Relaxed structures from a DFT study of an O vacancy near the interface of Al2O3 on In0.5Ga0.5As(110)

They can include metastable forms and reference structures, such as a clean host or a free molecule. Learned potentials proposed many of the starting structures, and made any amorphous part.

A periodic cell (Al120As108Ga60H8In48O179, charge -1, net moment 1 μB), relaxed in HSE06:
523
Lattice="11.849 12.4576 0 -11.849 12.4576 0 0.4713 -0.3127 30.4117" pbc="T T T"
As 7.563 8.088 0.081
As 1.616 4.029 0.166
As 1.648 8.126 0.202
As -4.481 8.204 0.18
As 1.686 16.406 0.204
As -10.294 12.307 0.301
As 1.643 12.286 0.343
Ga -2.708 18.62 0.315
As 1.724 20.405 0.318
As 7.825 16.564 0.445
Ga 3.098 6.069 0.496
As -4.08 16.432 0.474
Ga 3.225 18.334 0.548
Ga -2.78 14.281 0.615
Ga 9.083 14.339 0.636
Ga -2.94 6.417 0.68
Ga -2.904 9.994 0.709
Ga 8.96 9.984 0.685
Ga -9.115 10.206 0.718
As -4.102 12.196 0.837
As 7.765 12.234 0.837
Ga 2.765 10.173 0.879
Ga -9.147 14.425 0.863
Ga 2.772 14.373 0.933
H -3.308 12.224 2.129
H 8.597 12.245 2.105
In 6.181 8.041 2.334
In 0.223 4.033 2.383
In 0.292 8.13 2.442
In 0.233 16.466 2.396
In -5.772 8.111 2.462
In 0.175 12.247 2.516
In -5.762 16.449 2.489
In 6.155 16.488 2.523
As -1.465 18.465 2.491
In 0.153 20.49 2.473
In 0.164 24.698 2.526
As -1.353 1.932 2.636
As 4.478 6.05 2.563
As -1.394 6.115 2.567
As -7.486 10.112 2.568
As -1.396 10.137 2.638
As 4.489 10.088 2.614
As -7.438 14.424 2.622
As -1.36 14.368 2.618
As 4.494 18.494 2.643
As -1.403 22.595 2.633
In -6.035 12.258 2.668
In 5.872 12.261 2.701
As 4.497 14.441 2.657
As 1.706 4.015 4.586
Ga 3.157 6.047 4.641
Ga -2.808 6.079 4.633
As -4.223 8.131 4.594
As 1.758 8.108 4.619
As 7.636 8.106 4.551
Ga -2.856 10.202 4.648
As -10.136 12.278 4.647
As 1.752 12.266 4.632
Ga -2.852 14.348 4.631
As -4.205 16.425 4.609
As 1.704 16.436 4.603
As 7.688 16.44 4.638
Ga -2.817 18.501 4.59
As 1.721 20.543 4.588
Ga -8.806 10.18 4.682
Ga 3.117 10.177 4.692
Ga 9 10.173 4.655
As -4.275 12.273 4.653
As 7.621 12.271 4.678
Ga 9.022 14.346 4.66
Ga -8.798 14.386 4.702
Ga 3.086 14.379 4.714
Ga 3.117 18.477 4.681
As -1.467 1.899 6.733
In 0.12 3.987 6.672
As 4.473 6.042 6.726
As -1.471 6.065 6.715
In -5.798 8.123 6.696
In 0.123 8.138 6.659
In 6.072 8.114 6.665
As -7.398 10.199 6.721
As -1.476 10.218 6.701
As 4.483 10.199 6.749
In 0.138 12.283 6.697
As -1.486 14.338 6.715
In -5.779 16.427 6.709
In 0.102 16.424 6.677
In 6.069 16.433 6.713
As -1.49 18.498 6.696
As 4.464 18.5 6.739
In 0.105 20.567 6.655
As -1.478 22.657 6.71
In 0.114 24.733 6.717
In -5.814 12.29 6.77
In 6.061 12.288 6.78
As -7.408 14.37 6.758
As 4.46 14.364 6.772
As 1.702 8.136 8.749
As 1.692 20.585 8.74
As 1.682 3.986 8.783
Ga -2.836 6.059 8.795
Ga 3.069 6.053 8.764
As -4.202 8.137 8.777
As 7.647 8.127 8.767
Ga -8.782 10.2 8.785
Ga -2.839 10.218 8.772
Ga 3.081 10.205 8.796
Ga 9.009 10.207 8.777
As -10.148 12.282 8.799
As -4.216 12.289 8.838
As 1.704 12.282 8.798
As 7.648 12.291 8.849
Ga -8.796 14.372 8.82
Ga -2.832 14.353 8.815
Ga 3.056 14.37 8.825
Ga 9.021 14.36 8.819
As -4.202 16.425 8.805
As 1.675 16.434 8.784
As 7.651 16.433 8.802
Ga -2.836 18.507 8.791
Ga 3.058 18.503 8.772
As 4.461 6.052 10.805
In 6.047 8.126 10.847
In 0.115 8.15 10.832
As -7.389 10.211 10.836
As -1.496 10.225 10.842
As 4.467 10.21 10.849
As 4.459 18.512 10.801
In 0.109 20.6 10.829
As -1.497 22.677 10.843
As -1.487 1.904 10.912
In 0.114 3.976 10.893
As -1.478 6.061 10.876
In -5.805 8.132 10.854
In -5.831 12.313 10.909
In 0.124 12.292 10.892
In 6.021 12.313 10.91
As -7.434 14.371 10.898
As -1.495 14.359 10.92
As 4.418 14.37 10.899
In -5.813 16.421 10.876
In 0.109 16.429 10.896
In 6.032 16.424 10.865
As -1.485 18.512 10.882
In 0.121 24.746 10.892
Ga 8.891 10.256 12.847
Ga -2.907 6.039 12.914
Ga 3.112 6.065 12.86
As 1.745 8.148 12.877
Ga -8.701 10.212 12.931
Ga 3.151 10.213 12.942
Ga -2.952 10.264 12.852
Ga -2.905 18.492 12.932
Ga 3.11 18.526 12.853
As 1.741 20.604 12.871
As 1.746 3.996 12.954
As -4.25 8.132 12.955
As 7.592 8.125 12.957
As -10.097 12.27 12.955
As -4.313 12.328 13.033
As 1.754 12.27 12.958
As 7.537 12.326 13.031
Ga -8.748 14.366 13.016
Ga -2.881 14.358 13.01
Ga 3.099 14.368 13.013
Ga 8.965 14.357 12.986
As -4.276 16.432 12.996
As 7.575 16.433 12.977
As 1.746 16.455 12.95
In -0.029 8.16 14.793
As -1.576 10.226 14.844
In -0.032 20.605 14.793
As -1.581 22.671 14.834
As -1.508 6.028 14.944
In 11.884 12.243 14.925
In 0.044 12.255 14.934
As -1.381 1.939 14.979
In 0.169 4.015 15.039
As 4.369 6.076 14.978
As 4.511 10.246 15.035
As -7.33 10.253 15.019
As -1.379 14.402 15.017
In 0.182 16.472 15.045
As -1.51 18.474 14.968
As 4.386 18.547 14.957
In -5.821 8.127 15.071
In 6.015 8.112 15.071
As -7.389 14.388 15.144
As 4.456 14.382 15.137
In -5.834 16.47 15.135
In 6 16.469 15.099
In -5.653 12.359 15.347
In 6.184 12.355 15.337
Ga 2.583 18.785 16.642
Ga 2.56 6.348 16.66
Ga -9.067 9.945 16.739
Ga 2.771 9.958 16.759
Ga -2.889 10.269 16.93
Ga 8.944 10.252 16.91
As -10.138 12.234 16.948
Ga -2.862 6.026 17.017
As 1.704 12.245 16.977
Ga -9.013 14.428 17.019
Ga 2.837 14.443 17.019
As -3.931 16.262 17.004
As 7.899 16.282 16.957
As 1.101 20.656 17.05
As 1.081 8.217 17.063
Ga -2.85 18.464 17.063
As -4.253 8.088 17.202
As 7.588 8.061 17.196
As 1.474 4.167 17.316
Ga 9.551 14.221 17.281
As 1.495 16.625 17.309
As -4.031 12.416 17.432
As 7.805 12.405 17.42
Ga -2.23 14.216 17.359
H -8.332 9.52 18.182
H 3.496 9.521 18.206
H 7.101 16.351 18.238
O 3.579 19.149 18.233
O 3.551 6.696 18.255
O -1.487 10.065 18.318
H -4.732 16.347 18.287
O -1.5 22.491 18.275
O -1.118 2.842 18.438
O -1.052 15.358 18.49
O -1.897 5.584 18.822
O -8.443 13.967 18.91
O 3.421 13.975 18.919
O -1.9 18.052 18.881
Al -0.561 4.445 19.048
O -1.345 13.024 19.009
O 10.485 12.969 19.001
O -6.868 16.614 19.125
O 5.013 16.618 19.119
Al -0.841 11.424 19.233
Al 11.006 11.379 19.2
Al -0.518 16.969 19.152
Al -9.734 12.636 19.302
Al 2.126 12.666 19.329
Al 3.876 20.5 19.349
Al 3.822 5.416 19.405
Al 3.852 8.045 19.374
Al 3.859 17.88 19.389
Al 7.059 8.517 19.642
O -6.57 9.141 19.558
O 5.257 9.139 19.584
Al -4.77 8.541 19.656
O 8.067 9.946 19.681
Al -2.101 21.627 19.72
O 0.812 23.696 19.745
Al -2.081 9.197 19.762
O -3.757 9.964 19.761
O 0.81 11.271 19.795
Al -0.7 1.859 19.934
O -3.045 7.745 19.856
O -3.073 20.188 19.894
Al -0.675 14.364 19.98
Al -7.837 15.242 19.982
Al 4.039 15.256 19.975
O -5.544 11.657 20.102
O 6.291 11.658 20.087
O 1.099 1.425 20.241
O 2.788 4.201 20.207
Al -2.837 6.111 20.232
O -8.605 11.298 20.185
O 3.248 11.319 20.21
O 2.812 16.67 20.186
O 2.283 20.866 20.25
O 2.282 8.44 20.302
O 1.124 13.914 20.282
O 0.674 18.192 20.323
Al -2.848 18.558 20.298
O 0.705 5.793 20.412
O 4.545 6.692 20.419
Al -6.934 10.675 20.359
Al 4.908 10.679 20.384
O -5.92 14.848 20.437
O 5.954 14.854 20.423
Al -5.616 16.567 20.388
Al 6.259 16.576 20.388
O 4.591 19.157 20.393
O -4.482 5.48 20.502
Al 1.919 10.17 20.543
O -4.506 17.923 20.538
Al 1.913 22.593 20.502
O -0.547 21.091 20.607
O -0.928 3.666 20.705
O -0.555 8.63 20.701
O -1.739 10.847 20.797
O 10.084 10.807 20.757
Al 8.109 11.276 20.76
Al -5.528 13.223 20.789
Al 6.318 13.225 20.778
O -0.934 16.12 20.781
Al 0.772 19.908 20.794
Al 0.801 7.478 20.888
Al -3.731 11.281 20.86
O 8.051 13.067 21.108
O -3.798 13.078 21.151
O 6.728 8.028 21.414
O -5.086 8.06 21.431
Al 1.66 4.713 21.466
Al 1.689 17.189 21.45
Al 5.895 6.44 21.563
Al -5.927 6.465 21.559
O -1.165 13.697 21.686
O 10.663 13.718 21.664
O -8.324 14.705 21.665
O 3.57 14.734 21.667
Al 1.835 1.881 21.766
O -2.009 6.018 21.849
Al 1.883 14.38 21.796
O -6.466 17.087 21.862
O 5.436 17.097 21.868
O -2.013 18.45 21.909
Al -0.634 10.042 22.001
O -6.675 12.94 22.043
Al -0.645 22.45 21.955
O -6.858 10.234 22.102
O 5.002 10.253 22.136
O 5.214 12.948 22.069
O 1.211 22.483 22.12
Al -1.635 4.286 22.212
O 1.224 10.04 22.166
Al 9.014 13.956 22.223
Al -2.81 13.929 22.268
Al -1.635 16.725 22.301
O 7.773 10.57 22.398
O 1.119 3.296 22.483
O -4.07 10.633 22.501
O 1.165 15.8 22.507
Al 6.489 9.326 22.572
Al -5.342 9.372 22.599
O 8.747 15.686 22.597
O 2.682 18.011 22.631
O 0.586 19.593 22.577
O 2.61 5.523 22.707
O 0.572 7.168 22.709
O -3.095 15.648 22.655
O -10.448 13.054 22.932
O 1.488 13.064 22.94
Al -1.216 7.248 22.987
Al 11.454 12.943 23.037
Al -0.297 12.958 23.024
Al -7.042 14.499 22.984
Al 4.819 14.52 23
O 5.173 6.682 23.147
O 5.197 19.157 23.133
Al -1.156 19.632 23.072
O -1.409 8.978 23.202
Al -7.142 11.66 23.183
Al 4.761 11.682 23.246
O -1.369 21.377 23.184
Al 4.306 5.115 23.311
O -0.755 11.34 23.328
O 11.051 11.3 23.275
Al 4.339 17.592 23.315
O -0.724 4.47 23.695
Al 1.972 9.747 23.739
O 8.952 12.984 23.701
Al 1.959 22.179 23.688
O 2.887 8.26 23.843
O -2.848 13.008 23.783
O -0.737 16.903 23.787
Al 1.956 19.145 23.842
O 2.896 20.719 23.771
Al 1.958 6.703 23.906
O -5.428 14.456 23.878
O 6.45 14.506 23.87
Al 7.963 11.482 23.95
O -7.57 15.958 24.023
O 4.298 15.979 24.043
O -8.662 10.974 24.093
O 3.23 10.958 24.14
Al -4.263 15.761 24.148
Al 7.59 15.842 24.1
O -5.716 8.796 24.199
O 6.166 8.782 24.194
Al -3.95 11.58 24.159
O -5.695 11.714 24.153
O 6.262 11.77 24.182
O -7.783 13.27 24.151
O 4.113 13.267 24.162
O -0.67 1.642 24.338
Al 0.451 3.086 24.262
O -0.53 14.133 24.318
Al 0.527 15.636 24.325
Al 4.53 7.727 24.394
Al 4.508 20.185 24.37
Al -9.527 13.135 24.453
Al 2.371 13.174 24.493
O -1.746 6.783 24.599
Al -1.141 10.137 24.62
Al -1.106 22.555 24.586
O -4.907 17.222 24.699
O 6.912 17.281 24.655
O -1.74 19.236 24.682
O 2.049 2.348 24.924
O 3.594 6.101 24.893
O 0.697 9.775 24.929
O 8.896 10.384 24.941
O 2.105 14.843 24.94
O 3.611 18.581 24.877
O 0.72 22.24 24.904
O -2.982 10.357 24.988
Al -0.627 5.42 25.235
Al 9.507 13.835 25.208
Al -2.096 13.899 25.157
O 0.914 18.819 25.153
Al -6.012 13.095 25.286
Al 5.967 13.207 25.264
O 8.816 15.468 25.337
O 0.897 6.474 25.379
O -3.014 15.383 25.374
Al -0.544 17.916 25.36
Al -8.166 15.343 25.554
Al 3.702 15.428 25.61
O 0.225 3.924 25.826
Al -5.33 8.547 25.906
Al 6.57 8.541 25.913
Al -8.556 11.115 25.916
O -4.309 12.76 25.898
O 7.696 13.023 25.932
O 0.224 16.36 25.946
Al 3.325 11.128 25.963
O -9.79 12.373 26
O 2.069 12.374 26.022
O -4.361 7.056 26.084
Al -2.612 7.074 26.13
O -7.07 8.246 26.108
O 4.827 8.238 26.113
O -4.309 19.511 26.119
Al -2.551 19.537 26.226
O -6.962 11.559 26.311
O 4.932 11.572 26.3
O -6.912 14.31 26.342
O 4.983 14.358 26.341
Al -4.989 17.813 26.317
Al 6.772 17.826 26.288
O -1.081 10.362 26.413
O -1.056 22.792 26.369
Al 3.783 5.697 26.623
Al 3.655 18.225 26.626
O 2.983 4.078 26.713
O -1.665 5.708 26.732
O 2.53 9.804 26.816
Al 0.66 10.01 26.775
Al -2.89 10.128 26.791
Al 8.994 10.177 26.756
O -1.725 13.775 26.83
O 2.937 16.57 26.779
O 2.532 22.283 26.81
Al 0.674 22.44 26.769
O -4.754 9.853 26.931
O 7.143 9.891 26.892
O 10.083 13.959 26.854
O -1.625 18.194 26.88
O 5.267 17.965 27.014
O 5.366 5.515 27.066
Al 1.184 6.883 27.127
Al 8.95 15.594 27.139
Al 1.313 3.749 27.205
Al -2.886 15.554 27.154
O -2.416 8.402 27.265
O -2.396 20.926 27.295
O 2.898 7.046 27.412
Al 1.28 16.255 27.354
Al 3.743 8.646 27.488
O -4.143 16.787 27.518
O 7.669 16.826 27.485
Al 3.722 21.117 27.48
O 0.309 8.336 27.579
Al -3.99 12.784 27.636
O 2.894 19.532 27.606
Al -6.128 10.789 27.686
Al 5.765 10.803 27.663
Al -10.112 12.875 27.747
Al 7.906 12.873 27.687
O 0.927 2.068 27.776
Al 1.764 12.857 27.797
O 0.949 14.492 27.841
O 0.409 20.915 27.784
O 0.743 5.332 27.929
O 0.51 11.531 27.942
O 9.081 11.565 27.922
O 0.481 24.044 27.902
O -2.825 11.484 27.979
Al -6.938 13.706 28.085
Al 4.942 13.722 28.076
Al -0.778 1.956 28.213
Al -0.769 14.31 28.192
O -3.842 14.43 28.161
O -1.455 15.934 28.227
O 0.722 17.789 28.219
O -1.477 3.59 28.292
Al -0.994 5.277 28.314
O -5.614 12.373 28.311
O 6.285 12.399 28.282
O 3.387 13.04 28.281
O -8.514 13.073 28.297
O 8.037 14.511 28.251
O 4.755 9.645 28.45
Al 1.319 19.498 28.445
O -7.148 9.649 28.494
Al -1.088 17.689 28.534
Al -1.191 8.29 28.591
Al -1.186 20.895 28.634
Al -1.149 11.505 28.721
Al 10.721 11.605 28.741
Al -4.899 15.738 28.86
Al 6.938 15.813 28.86
O -6.444 15.052 29.017
O 5.424 15.064 29.031
O -1.337 6.649 29.331
O -1.281 9.842 29.459
O -1.174 13.174 29.47
O 10.687 13.274 29.481
O -1.27 22.456 29.499
H 4.615 5.755 29.734
H 4.743 18.132 29.797
